Calculated properties

With ωB97M-V/SMD//B3LYP-D4 with no outer waters, we obtain for the aqueous [V(C4H4O6)(H2O)4]⁺ ion (octahedral, triplet, ligand bound by 1 alcohol O and 1 carboxyl O, protonated at alcohol O and carboxyl O; ligand, in any protonation state: L-tartrate) a V–O(ligand alcohol) Wiberg bond index of 0.84, a Wiberg bond order between vanadium and the coordinated carboxyl oxygen of 0.41, a lowest V–OH2 Wiberg bond index of 0.27 and a V–H₂O Wiberg bond order (highest value) of 0.34.